Computed values

Calculations on the gas-phase reaction InMe(OMe)2 → InMe(OMe) + OMe with PBE0-D3(BJ) yield a length of the In-O bond to the dissociating ligand before dissociation of 1.989 Å, a Σ(Wiberg-Mayer bond orders) to the leaving ligand of 0.75, a relaxed force constant (1/compliance constant) of the scissile bond of 277 N/m, a Bader charge of the leaving ligand in the reactant of -0.66 e and a De (frozen fragment geometries) of 306 kJ/mol. With PBE0-D3(BJ), we obtain for the gas-phase reaction InCl3(OH2) → InCl3 + H2O a length of the In-O bond to the dissociating ligand before dissociation of 2.297 Å, a Σ(Wiberg-Mayer bond orders) to the leaving ligand of 0.27, a relaxed force constant (1/compliance constant) of the scissile bond of 71 N/m, a Bader charge of the leaving ligand in the reactant of 0.07 e and a De (frozen fragment geometries) of 90 kJ/mol.